reaction Ru(Me-amd)2(CO)2* → Ru(Me-amd)(CO)2* + Me-amd* on Ru(10-15) precovered with 17.7 Si per nm², 1.69 nm² cell, Me-amd: N,N'-dimethylacetamidinate / RPBE//rev-vdW-DF2 (remark: the surface itself rearranges; the layer is metastable; DFT didn't follow the whole path) / activation barrier relative to the adsorbed reactant: 0.48 eV / transition-state energy referenced to the vapor-phase reactant: 0.35 eV